r2SCAN+rVV10, with faces that a learned potential relaxed and DFT didn't gives Cu2Ta3HS6 (space group #193) (face: (0 0 1)) a formation energy of a 5 nm particle, from slabs that a learned potential relaxed and DFT didn't of -0.786 eV per atom.
r2SCAN, with faces that a learned potential relaxed and DFT didn't predicts that Cr3B5 (space group #189) has a formation energy of a 5 nm particle, from slabs that a learned potential relaxed and DFT didn't of -0.129 eV per atom.
r2SCAN, with faces that a learned potential relaxed and DFT didn't gives Zn2O(SeO3) (space group #198) a formation energy of a 5 nm particle, from slabs that a learned potential relaxed and DFT didn't of -1.206 eV per atom.
r2SCAN, with faces that a learned potential relaxed and DFT didn't predicts that Ni7Zn4Te2 (space group #99) has a formation energy of a 5 nm particle, from slabs that a learned potential relaxed and DFT didn't of -0.050 eV per atom.
r2SCAN, with faces that a learned potential relaxed and DFT didn't gives KIr2HgPb5 (space group #140) (face: (0 0 1)) a formation energy of a 5 nm particle, from slabs that a learned potential relaxed and DFT didn't of 0.101 eV per atom.
r2SCAN+rVV10, with faces that a learned potential relaxed and DFT didn't gives La (space group Fm-3m) a formation energy of a 5 nm particle, from slabs that a learned potential relaxed and DFT didn't of 0.319 eV per atom.
r2SCAN+rVV10, with faces that a learned potential relaxed and DFT didn't predicts that SrCu2GeSe4 (space group P3121) (face: (1 0 0)) has a formation energy of a 5 nm particle, from slabs that a learned potential relaxed and DFT didn't of -0.691 eV per atom.
r2SCAN+rVV10, with faces that a learned potential relaxed and DFT didn't gives Cs2CuNbTe4 (space group #70) a formation energy of a 5 nm particle, from slabs that a learned potential relaxed and DFT didn't of -0.736 eV per atom.
r2SCAN, with faces that a learned potential relaxed and DFT didn't predicts that Tl4Cu3CdF12 (space group Im-3) has a formation energy of a 5 nm particle, from slabs that a learned potential relaxed and DFT didn't of -1.939 eV per atom.
r2SCAN+U, with faces that a learned potential relaxed and DFT didn't gives Pb2Mn3O8 (space group #12) a formation energy of a 5 nm particle, from slabs that a learned potential relaxed and DFT didn't of -1.657 eV per atom.
PBEsol, with faces that a learned potential relaxed and DFT didn't predicts that HgIn2GeP4 (space group P-42m) has a formation energy of a 5 nm particle, from slabs that a learned potential relaxed and DFT didn't of 0.088 eV per atom.
r2SCAN+rVV10, with faces that a learned potential relaxed and DFT didn't predicts that Ta3InC2 (space group #194) has a formation energy of a 5 nm particle, from slabs that a learned potential relaxed and DFT didn't of -0.314 eV per atom.
r2SCAN, with faces that a learned potential relaxed and DFT didn't predicts that SrSF (space group Cmce) has a formation energy of a 5 nm particle, from slabs that a learned potential relaxed and DFT didn't of -2.832 eV per atom.
r2SCAN+rVV10, with faces that a learned potential relaxed and DFT didn't predicts that Li5Al3Se6I2 (space group #217) has a formation energy of a 5 nm particle, from slabs that a learned potential relaxed and DFT didn't of -1.140 eV per atom.
r2SCAN+rVV10, with faces that a learned potential relaxed and DFT didn't predicts that InMo2O4 (space group P-1) has a formation energy of a 5 nm particle, from slabs that a learned potential relaxed and DFT didn't of -1.682 eV per atom.
r2SCAN, with faces that a learned potential relaxed and DFT didn't predicts that Gd3Ga5O12 (space group Ia-3d) has a formation energy of a 5 nm particle, from slabs that a learned potential relaxed and DFT didn't of -2.598 eV per atom.